crystal  space group  system  method  remark  result
GeF2(100)/KBrO3(11-20) junction  -  -  r2SCAN+rVV10 with HSE06 band edges  -  valence offset (film less substrate) 0.610 eV; conduction offset (film less substrate) 0.968 eV
monoclinic ZrO2(111) covered by CaS(100)  -  -  r2SCAN+rVV10  -  work of separation 0.815 J/m²; shortest distance across 2.23 Å; interface dipole -0.530 eV
ErReB4  Pbam  partner: Cu(001), face: (0 0 1)  r2SCAN+rVV10  -  work of adhesion to Cu(001) by r2SCAN+rVV10 4.09 J/m²
Im-3m Fe(110) on P-3m1 MgO2H2(0001), fit 2  -  -  r2SCAN+rVV10  -  shortest distance across 2.42 Å; interface dipole 1.39 eV
orthorhombic Lu2Nb4Ga3C3  Cmcm  -  r2SCAN  -  density 8.62 g/cm³; energy above competing phases -3 meV/atom; cohesive energy 6.16 eV/atom; states at Fermi level 0.53 per eV per atom
RbI(100)/Cs2O(10-14) junction, lattice match 3  -  -  r2SCAN+rVV10 with HSE06 band edges  -  valence offset (film less substrate) -2.53 eV; conduction offset (film less substrate) -0.192 eV
tetragonal Ti2Ni8IrPtAl4  P4/mmm  -  PBEsol  -  formation energy -0.6 eV/atom
CuInSe2(110) covered by MoO3(100)  -  -  r2SCAN+rVV10  -  work of separation 0.401 J/m²; shortest distance across 1.96 Å; interface dipole 1.34 eV
KF(100)/K2MgH4(001) junction  -  -  r2SCAN+rVV10 with HSE06 band edges  -  valence offset (film less substrate) -3.81 eV; conduction offset (film less substrate) -0.0170 eV
Fd-3m NdPt2(110) on Cmce CoGe2(201)  -  -  r2SCAN+rVV10  -  work of separation 2.89 J/m²; shortest distance across 2.50 Å; contact potential -1.07 eV
tetragonal Ta3W2SiB2  I4cm  -  r2SCAN  -  formation energy -0.6 eV/atom
Sc2TiV5Mo4B8C4  Cmmm  -  r2SCAN  -  formation energy -0.7 eV/atom
orthorhombic ScRh4Si2  Pnma  (0 1 0) surface  r2SCAN  -  surface energy 2.0 J/m2
NaBr(110)/K2PdCl4(001) junction, lattice match 2  -  -  r2SCAN+rVV10 with HSE06 band edges  -  valence offset (film less substrate) 0.0295 eV; conduction offset (film less substrate) 2.32 eV
t-ZrO2(100) covered by VRh3(110), lattice match 2  -  -  r2SCAN+rVV10  -  shortest distance across 1.85 Å; interface dipole 1.10 eV
P-3m1 ZrSe2(0001) on P-3m1 Ba5Nb4O15(0001)  -  -  r2SCAN+rVV10 with HSE06 band edges  -  valence offset (film less substrate) 0.413 eV; conduction offset (film less substrate) -2.84 eV
Ca3GeO(110)/MoSe2(0001) junction  -  -  r2SCAN+rVV10 with HSE06 band edges  -  valence offset (film less substrate) 1.17 eV; conduction offset (film less substrate) 0.380 eV
trigonal indium tellurate (In2TeO6)  P321  -  HSE06  -  calculated band gap 3.2 eV
NaBr(110)/AlInAs2(112) [zincblende (110)] junction, lattice match 3  -  -  r2SCAN+rVV10 with HSE06 band edges  -  valence offset (film less substrate) -2.95 eV; conduction offset (film less substrate) 0.985 eV
Y2Ti2O7(100) covered by YN(100)  -  -  r2SCAN+rVV10  -  work of separation 1.59 J/m²; shortest distance across 1.97 Å; interface dipole -2.32 eV
MgO2H2(0001) covered by Ti(10-11)  -  -  r2SCAN+rVV10  this method failed a lab check: work of separation  work of separation 0.690 J/m²
F-43m GaAs(100) on Fm-3m YN(100)  -  -  r2SCAN+rVV10  -  work of separation 1.16 J/m²; shortest distance across 1.98 Å; interface dipole 1.83 eV
AlMg gate electrode on Al2O3  -  -  r2SCAN  a learned potential made the glass  work function of the parted electrode 3.54 eV; unrelaxed work of separation 1.64 J/m²
R-3m Sb(0001) on Fm-3m SrCl2(111)  -  -  r2SCAN+rVV10  this method failed a lab check: work of separation  work of separation 0.171 J/m²
YSi on BeTe(110)  -  -  r2SCAN with HSE06 band edges  this method failed a lab check: a barrier's change between two contacts on one III–V crystal; this method failed a lab check: a barrier's change between two nitrides or other such compounds on Si or Ge  electron barrier 1.25 eV; hole barrier 1.16 eV
tetragonal Sc4CuBi2  P-4m2  -  r2SCAN+rVV10  -  volume 22 Å³/atom
interface of In0.1875Al0.3125Ga0.5N with AlN on Al0.625Ga0.375N(0001)  -  -  HSE06 with spin–orbit coupling  -  electron barrier from the first layer into the second 1.61 eV; calculated first layer's gap 3.09 eV; calculated second layer's gap 5.43 eV
trigonal YMg2N2  P-3m1  -  vdW-DF-cx  -  volume 13 Å³/atom
CdF2(110) covered by Ru(10-11)  -  -  r2SCAN+rVV10  -  shortest distance across 2.16 Å; interface dipole 0.768 eV
monoclinic HgGe2O5  C2/c  -  an estimate of the branch point (r2SCAN)  -  height of the branch point above the valence-band top 2.49 eV
P4mm BaTiO3(110) on I41/amd NbBO4(100)  -  -  r2SCAN+rVV10 with HSE06 band edges  -  valence offset (film less substrate) -0.361 eV; conduction offset (film less substrate) -1.38 eV
NdSb(100) contact to ZnO(10-10)  -  -  r2SCAN+rVV10 with HSE06 band edges  this method failed a lab check: a barrier's change between two metals on one substrate; 4f levels left out  electron barrier -0.0212 eV; hole barrier 2.54 eV